DFT results

| formula | space group | functional | remark | alloy formation enthalpy from the R-3 parent compounds SrBiO3 and CaBiO3 [meV/atom] |
|---|---|---|---|---|
| rhombohedral ordered Sr0.5Ca0.5BiO3 | #146 | HSE12 | doubtful: it includes the strain energy of another functional's geometry | 3.978 |